{"formula": "trigonal Ta₃VW₂C₃", "sg": "P3m1, No. 156", "xc": "PBEsol", "density of electronic states g(E) within roughly 0.2 eV on either side of the Fermi level [states/eV per atom]": 0.409, "arithmetic mean of the Voigt and Reuss shear moduli [GPa]": 154.5, "modulus of elasticity (Hill average) [GPa]": 391.8, "elastic tensor component C11 [GPa]": 509.6, "elastic tensor component C12 [GPa]": 154.6, "elastic tensor component C13 [GPa]": 171.9}
{"formula": "trigonal Ti₂S", "sg": "P-3m1, No. 164", "xc": "PBEsol", "density of electronic states g(E) within roughly 0.2 eV on either side of the Fermi level [states/eV per atom]": 0.552, "bare c-axis plasma frequency ω_p,c [eV]": 2.236, "c-axis resistivity scaling figure of merit (ρ_0λ) [10⁻¹⁶ Ω m²]": 27.16}
{"formula": "hexagonal BaZnGe", "sg": "P6₃/mmc, No. 194", "case": "(0001)-plane biaxial strain: +0.8%", "xc": "PBEsol", "density of electronic states g(E) within roughly 0.2 eV on either side of the Fermi level [states/eV per atom]": 0.264, "total energy per atom referenced to zero strain [meV atom⁻¹]": 0.973, "avg. in-plane stress (+ = tension) [GPa]": 0.763}
{"formula": "Ba3PtAu2Sb3", "sg": "R32", "xc": "HSE06", "density of electronic states g(E) within roughly 0.2 eV on either side of the Fermi level [states/eV per atom]": 0.174, "arithmetic mean of the Voigt and Reuss shear moduli [GPa]": 26.07, "modulus of elasticity (Hill average) [GPa]": 67.24, "elastic tensor component C11 [GPa]": 111.7, "elastic tensor component C12 [GPa]": 61.26, "elastic tensor component C13 [GPa]": 20.21}
{"formula": "orthorhombic MgScZnGa", "sg": "Pmmm, No. 47", "xc": "WC", "density of electronic states g(E) within roughly 0.2 eV on either side of the Fermi level [states/eV per atom]": 0.371, "average v_F [10⁵ m/s]": 6.618}
{"formula": "rhombohedral PbGe₃", "sg": "R3m, No. 160", "xc": "rMS-RPBEl", "density of electronic states g(E) within roughly 0.2 eV on either side of the Fermi level [states/eV per atom]": 0.121}
{"formula": "orthorhombic Mo₂GeSi₃", "sg": "Amm2, No. 38", "xc": "MS-PBEl", "density of electronic states g(E) within roughly 0.2 eV on either side of the Fermi level [states/eV per atom]": 0.083}
{"formula": "cubic Cu₂As", "sg": "Fm-3m, No. 225", "case": "keeping the Rh₂As lattice", "xc": "MS1", "density of electronic states g(E) within roughly 0.2 eV on either side of the Fermi level [states/eV per atom]": 0.380, "average v_F [10⁵ m/s]": 8.250}